First-principles data

r²SCAN predicts that HfNb5C6 [C2/m] has a shear modulus G of 211 GPa and a Young's modulus of elasticity of 513 GPa.

r²SCAN gives Hf2CN(10-14) surface [R-3m, #166] (remark: on (10−14), next to C and Hf) a ΔE‡_diss from H2(g) (r²SCAN) of 0.36 eV, an activation barrier E_a for H2(ads) dissociation calculated with the r2SCAN functional of 0.51 eV, a DFT-r2SCAN transition-state energy for bond cleavage in H2 of 0.36 eV and an E_ads(dissociated H2, adjacent fragments, r2SCAN) of 0.02 eV.